Calculated properties

- CuHg2GaTe4 (Pmn2_1, #31), (210) surface: r2SCAN+rVV10 surface energy 0.31 J/m²
- WSeS (P-3m1, #164): Slack's formula on r2SCAN+D4's elastic constants lattice thermal conductivity at 300 K by Slack's formula 1.2 W/(m K)
- Bi2Ge4Se7 (Cm, #8): r2SCAN+D4, an upper bound depth of the polar well 9.2 meV per atom, barrier to reversing the polarisation 16.5 meV per atom
- ordered Hg0.25Cd0.75Te (P-43m, #215), (210) surface: r2SCAN+rVV10 surface energy 0.37 J/m²
- SmFeO3 (R3c, #161): HSE06, on the structure from r2SCAN+U electronic permittivity 5.09
- Cs4Li2WNiAs4 (I222, #23): HSE06 computed band gap 0.74 eV
- YCuO3 (Pnma): r2SCAN+U with independent particles and r2SCAN+U's gap, at long wavelengths long-wave birefringence by independent particles 0.225, long-wave refractive index by independent particles 3.34
- Hf2IrAl3 (R-3m): r2SCAN bulk modulus 164 GPa
- InTa6S8 (P-3): r2SCAN density 8.94 g/cm³, energy above competing phases 36 meV/atom, cohesive energy 5.94 eV/atom, states at Fermi level 0.22 per eV per atom
- Nb8V (I4/mmm): r2SCAN shear modulus 31 GPa, Young's modulus 88 GPa
- ZrCdTl6 (P4/mmm, #123): r2SCAN magnetic moment 0.00 μB per atom
- Zn4SbPI2 (I-42m, #121), (105) surface: r2SCAN+rVV10 surface energy 0.46 J/m²